transition-state theory on optB88-vdW//r2SCAN+rVV10 predicts that the reaction RuO4 → RuO3* + O* at a full inhibitor layer of benzenethiol (bound by PhSH → C6H5S* + ½ H2; 2.8 per nm²), less one molecule per cell, on bare TiN(100) (1.78 nm² cell, gas at 10 Pa) (remark: not checked against measurements; from a constrained structure, not a true saddle; other bonds change too; the inhibitors move aside, over an unknown barrier; with estimated vibrations) has a log10 of the backward rate constant (s⁻¹) at 250 °C of 8.7.
dielectric-dependent range-separated hybrid r2SCAN predicts that Zn-for-Ga substitution in a freestanding monolayer of GaSe (remark: such values missed their lab check) has a (+/0) thermodynamic transition level above the valence band edge of 0.85 eV, a (+/0) thermodynamic transition level below the conduction band edge of 2.89 eV, an ε(+1/0) − E_vac of -5.95 eV, a (0/-) thermodynamic transition level above the valence band edge of 1.50 eV, a (0/-) thermodynamic transition level below the conduction band edge of 2.23 eV and an ε(0/-1) − E_vac of -5.29 eV.
ωB97M-V//ωB97X-D3(BJ) gives gaseous VCl3(NHMe) (name: trichloro(methylamido)vanadium) (remark: not checked against measurements; the double hybrid and the other functionals disagree; the ion is at best metastable) an adiabatic ionisation energy of 8.79 eV.
r2SCAN+rVV10 predicts that a wurtzite Al0.67Sc0.33N(0001) thin-film capacitor with its top and bottom Al(111) electrodes shorted together (8 cation planes thick, ordered alloy with zigzag chains of the rarer cation, fcc Al strained to fit the film, abrupt single-domain model, with 1/3 H added for each outermost cation at its top interface, polarized toward the top interface) (remark: not checked against measurements; an electrode reconstructed) has a zero-field out-of-plane polarisation of the structure at the film centre, referenced to the layered hexagonal structure of 106.1 μC cm⁻², a D at the film center of 106.3 μC cm⁻² and an out-of-plane strain at the film centre with respect to bulk constrained to the same in-plane lattice of 0.1 %.
optB88-vdW//rev-vdW-DF2 gives CH3C(C)CHCC* → CH3C(C)CHC* + C* on O-precovered Ru(0001) (11.8 O/nm²) (1.02 nm² cell) (remark: the same calculation in rev-vdW-DF2 missed its lab check on clean surfaces' barriers) a forward barrier Ea,fwd, referenced to the adsorbed reactant of 1.90 eV, an Ea of the reverse step, with the products adsorbed apart as the reference of 1.13 eV and a ΔETS relative to the clean surface (gas-phase reference for both) of 2.96 eV.
rev-vdW-DF2 gives Me2O adsorbed on bare Cu(111) (coverage 1.14 per nm², intact) a shortest adsorbate–surface O–Cu distance of 2.29 Å.
HSE06-D3(BJ)//r2SCAN+rVV10 with a ωB97M-V cluster correction gives the etch step (*N)2(*NH)SiBr + HF(g) → (*N)2(*NH)SiF + HBr(g) (HF replacing Br) on β-Si3N4(0001) slab capped with 6.0 NH2/nm² and 6.0 NH/nm² (1.50 nm² cell) (remark: r2SCAN+rVV10 missed its lab check on barriers) an energy barrier from the adsorbed reactants to the transition state of 1.64 eV, a transition-state energy relative to the separated reactants of 0.95 eV and an activation energy of the reverse reaction starting from the adsorbed products of 1.81 eV.
r²SCAN predicts that Mg migration by the vacancy mechanism in TiAl3 [I4/mmm] (on Al's site, paired with a vacancy of Al, rich limits set by the pure elements or spontaneous vacancies, ignoring other compounds) (remark: this method missed its lab check; an upper bound; diffusion in real samples may be far faster) has a diffusion activation energy at the equilibrium vacancy concentration under Ti-rich conditions of 2.94 eV and a diffusion activation energy at the equilibrium vacancy concentration under Al-rich conditions of 3.52 eV.